First-principles data

r2SCAN run on H-containing As vacancy near the interface of Al₂O₃ on an As-terminated In₀.₅Ga₀.₅As(001) surface, 1.1 Å into the In0.5Ga0.5As from interface 1, the upper As-terminated (001) face of In0.5Ga0.5As against Al2O3 (remark: one site in one model; shallow levels aren't counted) finished: stable charge across the gap of In0.5Ga0.5As = 2 e